{"compound": "bare Ta(110)", "system": "surface Ta atom (bonded to 10 Ta, and to 2 Cl and Ta of the adsorbate; level with the adsorbate-free surface's top heavy atom) beside reacted TaCl5 (split into Cl3Ta (on Ta) and 2 × Cl (on Ta)), coverage 0.81 per nm²", "method": "RPBE ΔSCF on r2SCAN+rVV10 geometries", "remark": "its lab check passed, but had no case like this; other products may be lower", "core-level Ta 4f7/2 binding energy (from the Fermi level, calibrated to one measured line) [eV]": 21.94, "core-level Ta 4f7/2 binding-energy shift (relative to the substrate's own line) [eV]": 0.37}
{"compound": "uncovered, distorted (100) face of TaN in its cubic phase", "system": "surface Ta atom (bonded to 5 N, and to N of the adsorbate; 0.6 Å below the adsorbate-free surface's top heavy atom; one of 2 alike) beside intact adsorbed N2H4, θ = 0.65 nm⁻²", "method": "PBEsol ΔSCF on r2SCAN+rVV10 geometries", "remark": "its lab check passed, but had no case like this; the thin slab distorts; the surface is metastable, as it has a lower form; the slab is probably too thin, so it may be 0.4 eV off; its calibration, in a metal, may not carry over", "core-level Ta 4f7/2 binding energy (from the Fermi level, calibrated to one measured line) [eV]": 23.63}